{"formula": "PtGeIrAsS2", "sg": "No. 29", "xc": "r2SCAN+rVV10", "ρ [g/cc]": 10.00, "energy above the convex hull of competing phases [meV atom⁻¹]": 1, "crystal binding energy relative to isolated atoms [eV/atom]": 5.20}
{"formula": "NaLi2ErO3", "sg": "No. 14", "xc": "DFT-r2SCAN", "ρ [g/cc]": 5.51, "energy above the convex hull of competing phases [meV atom⁻¹]": 15}
{"formula": "Ga", "sg": "No. 166", "case": "non-spin-polarized", "xc": "DFT-HSE06", "ρ [g/cc]": 5.24, "experimental value": "Ga (face-centred orthorhombic, Cmce): density 5.91 g/cm³ (293 K)"}
{"formula": "CdTe3", "sg": "No. 9", "xc": "r2SCAN+rVV10", "ρ [g/cc]": 6.36, "crystal binding energy relative to isolated atoms [eV/atom]": 2.38}
{"formula": "Ag2ZnTiTe4", "sg": "No. 121", "xc": "DFT-r2SCAN", "ρ [g/cc]": 5.65, "energy above the convex hull of competing phases [meV atom⁻¹]": 98, "crystal binding energy relative to isolated atoms [eV/atom]": 3.01}
{"formula": "CuSbSe", "sg": "No. 62", "xc": "r2SCAN+rVV10", "ρ [g/cc]": 6.00, "energy above the convex hull of competing phases [meV atom⁻¹]": 19, "crystal binding energy relative to isolated atoms [eV/atom]": 3.36}
{"formula": "β-MgMoO4", "sg": "C2/m", "xc": "DFT-r2SCAN", "ρ [g/cc]": 3.81, "energy above the convex hull of competing phases [meV atom⁻¹]": -46, "crystal binding energy relative to isolated atoms [eV/atom]": 5.61}
{"formula": "Cs6ZnTl6Ge6", "sg": "No. 148", "xc": "DFT-PBEsol", "ρ [g/cc]": 5.84, "energy above the convex hull of competing phases [meV atom⁻¹]": 26}
{"formula": "NiHfO3", "sg": "No. 161", "xc": "r2SCAN+U", "ρ [g/cc]": 8.43, "energy above the convex hull of competing phases [meV atom⁻¹]": 60}
{"formula": "Tm2CdO2Cl4", "sg": "No. 115", "xc": "r2SCAN+D4", "ρ [g/cc]": 5.51, "energy above the convex hull of competing phases [meV atom⁻¹]": 81}
{"formula": "Y2Cr3O12", "sg": "No. 21", "xc": "DFT-r2SCAN", "ρ [g/cc]": 3.10, "energy above the convex hull of competing phases [meV atom⁻¹]": 83, "crystal binding energy relative to isolated atoms [eV/atom]": 5.51}
{"formula": "HfZrCu", "sg": "No. 107", "xc": "DFT-r2SCAN", "ρ [g/cc]": 9.74, "energy above the convex hull of competing phases [meV atom⁻¹]": -2, "crystal binding energy relative to isolated atoms [eV/atom]": 5.46, "total DOS at the Fermi energy [per eV per atom]": 0.48}
{"formula": "CaThF6", "sg": "No. 150", "xc": "r2SCAN+U", "ρ [g/cc]": 6.16}
{"formula": "wolframite-type GaTaO4", "sg": "P2/c", "xc": "DFT-r2SCAN", "ρ [g/cc]": 8.22, "energy above the convex hull of competing phases [meV atom⁻¹]": -15, "crystal binding energy relative to isolated atoms [eV/atom]": 6.38}
{"formula": "GeO", "sg": "No. 19", "xc": "DFT-r2SCAN", "ρ [g/cc]": 4.77, "energy above the convex hull of competing phases [meV atom⁻¹]": 190, "crystal binding energy relative to isolated atoms [eV/atom]": 4.53}
{"formula": "BiReO4", "sg": "Cmcm", "xc": "DFT-r2SCAN", "ρ [g/cc]": 9.57, "energy above the convex hull of competing phases [meV atom⁻¹]": 3, "crystal binding energy relative to isolated atoms [eV/atom]": 5.11, "total DOS at the Fermi energy [per eV per atom]": 0.17}
{"formula": "SrPdO3", "sg": "No. 62", "xc": "r2SCAN+rVV10", "ρ [g/cc]": 6.57, "energy above the convex hull of competing phases [meV atom⁻¹]": 27, "crystal binding energy relative to isolated atoms [eV/atom]": 4.64}
{"formula": "BaIrF6", "sg": "No. 148", "xc": "DFT-r2SCAN", "ρ [g/cc]": 6.43, "energy above the convex hull of competing phases [meV atom⁻¹]": -118, "crystal binding energy relative to isolated atoms [eV/atom]": 4.53}
{"formula": "RbSr10SnSb9", "sg": "No. 9", "xc": "r2SCAN+rVV10", "ρ [g/cc]": 4.98, "energy above the convex hull of competing phases [meV atom⁻¹]": -2, "crystal binding energy relative to isolated atoms [eV/atom]": 3.47}
{"formula": "Hf3RuOs2", "sg": "No. 65", "xc": "DFT-r2SCAN", "ρ [g/cc]": 16.59, "energy above the convex hull of competing phases [meV atom⁻¹]": 0, "crystal binding energy relative to isolated atoms [eV/atom]": 7.77, "total DOS at the Fermi energy [per eV per atom]": 0.14}
{"formula": "Lu2ZnO4", "sg": "No. 227", "xc": "DFT-r2SCAN", "ρ [g/cc]": 8.48, "crystal binding energy relative to isolated atoms [eV/atom]": 6.16}
{"formula": "Na2W2O7", "sg": "No. 62", "xc": "DFT-r2SCAN", "ρ [g/cc]": 6.27, "energy above the convex hull of competing phases [meV atom⁻¹]": 12, "crystal binding energy relative to isolated atoms [eV/atom]": 5.78}
{"formula": "RbSnH3", "sg": "No. 160", "xc": "r2SCAN+rVV10", "ρ [g/cc]": 3.39, "crystal binding energy relative to isolated atoms [eV/atom]": 2.34}
{"formula": "TlInF6", "sg": "No. 1", "xc": "DFT-r2SCAN", "ρ [g/cc]": 6.70, "crystal binding energy relative to isolated atoms [eV/atom]": 3.58}